HSE06 on r2SCAN+rVV10 geometries predicts that tetragonal (P42/nmc) ZrO2 with Ge on 6.25% of the cation sites, with the dopants filling adjacent cation planes in turn, normal to the polar phase's b axis (stress-free, Zr30Ge2O64 cell) (remark: not checked against measurements) has a calculated band gap E_g (counting any defect levels) of 5.8 eV.
r2SCAN+rVV10 gives polar o-ZrO2 with 6.25% of the cations replaced by Er and 1.56% of the O sites left vacant as compensation ((001) film, 0% epitaxial strain, one Zr30Er2O63 SQS supercell) a volumetric mass density of 6.185 g/cc and an ω_eff of the polar phonons of 299 cm^-1.
B3LYP-D4/C-PCM with 12 explicit outer waters gives [Al(C4H3O6)(H2O)3]⁰(aq) (octahedral, singlet, ligand bound by 1 alcohol O and 2 carboxyl O, protonated at alcohol O; ligand, in any protonation state: L-tartrate) a mean bond length from Al to the ligand's alcohol O of 1.844 Å, an average bond distance between Al and the carboxyl O of the ligand of 1.929 Å, an Al–water bond distance (avg.) of 1.908 Å, a number of hydrogen bonds donated to outer-sphere water molecules of 6 and a total number of HBs accepted from the outer solvating waters of 3.
HSE06 predicts that vacant O site in amorphous In–Ga–Zn oxide (In:Ga:Zn = 4:2:3) (number of atoms: 168, sample index: 6, Fermi level: CBM, reference: ½O2) (remark: a learned potential made the glass; not checked against measurements; corrected for the glass's own relaxation) has an E_form,min + E_mig (long-range), charge +2 of 3.21 eV.
rev-vdW-DF2//r2SCAN+rVV10 predicts that AlMeCl2 adsorbed on Si(100)-(2×1), with one Cl on each dimer atom (coverage 0.85 per nm², intact) (remark: not checked against measurements; counts from the monomer, though the vapour can be largely dimers; at best metastable, as a reacted form is lower in r2SCAN+rVV10) has a binding energy to the surface (negative if bound) of -0.38 eV.
transition-state theory on RPBE with r2SCAN+rVV10's prefactor gives a single molybdenum adatom on ruthenium (0001) subjected to 1.5% in-plane biaxial compression (remark: not checked against measurements) a rate constant k_hop(25 °C) per path, easiest direction of 1800 s⁻¹, a rate constant k_hop(100 °C) per path, easiest direction of 130000 s⁻¹, a rate constant k_hop(250 °C) per path, easiest direction of 1.7e+07 s⁻¹ and a rate constant k_hop(400 °C) per path, easiest direction of 2.5e+08 s⁻¹.
r2SCAN+rVV10 gives polar orthorhombic (Pca21) ZrO2 with Mg on 3.12% of the cation sites and compensating vacancies on 1.56% of the O sites (stress-free, one quasi-random Zr31MgO63 cell) a volumetric mass density of 5.911 g/cc and an ω_eff of the polar phonons of 303 cm^-1.
dielectric-dependent range-separated hybrid r2SCAN gives a freestanding 2H-phase MoS2 monolayer with one Mo atom replaced by S under 4% in-plane biaxial tension (remark: a charge is only barely stable) a thermodynamically stable charge state with the Fermi level at mid-gap of 0.00 e, an upper limit of the stable charge-state range of 1 e and a most negative stable charge state of -1 e.
HSE06-D3(BJ) on r2SCAN+rVV10 geometries gives an AbA CaC-stacked van der Waals heterostructure of monolayer WSSe (Se-W-S, Se side down) on monolayer WSe2 (atomic planes listed from the bottom, A/B/C for anions, layers strained to share one in-plane unit cell) (remark: not checked against measurements; sensitive to the layer spacing, which this method didn't relax) a total energy minus that of the AbA BcB stacking sequence of -0.21 meV per unit cell.
r2SCAN with HSE06 band edges predicts that a tantalum interstitial (Ta_i) in ScAl7N8 (#8) (atomically ordered alloy) (remark: a lower state may be missing; spin-orbit coupling matters here, and is left out; less sure for a partly filled d or f shell; an unsure finite-size correction; the host's gap may be too narrow) has an ε(4+/5+) − E_v of 1.45 eV, an E_c − ε(4+/5+) of 3.90 eV, an ε(3+/4+) − E_v of 1.88 eV, an E_c − ε(3+/4+) of 3.47 eV, an ε(2+/3+) − E_v of 2.84 eV and an E_c − ε(2+/3+) of 2.51 eV.
LAK ΔSCF on r2SCAN geometries predicts that a Zn atom (with a share of the trapped electrons; neighbours O at 1.88, 2.04 and 2.25 Å; nearest metal In at 2.86 Å; 1.59 Å from the defect) at an O vacancy (charge 0; the missing O was bonded to 2 In and 2 Zn; nearest metals Zn at 1.6 Å, In at 1.9 Å, In at 2.2 Å, Zn at 2.4 Å and In at 3.5 Å) in amorphous In-Ga-Zn oxide (In:Ga:Zn = 2:1:1) (remark: not checked against measurements; a learned potential made the glass) has a Zn 2p XPS binding energy shift vs. the mean over Zn atoms in the defect-free film of 0.46 eV.
optB88-vdW//rev-vdW-DF2 gives the elementary step MoOBr2* → MoOBr* + Br* on Si-terminated MoSi2(10-11) (hexagonal phase) (remark: the same calculation in rev-vdW-DF2 missed its lab check) an activation energy (E_a) relative to the adsorbed reactant state of 0.71 eV.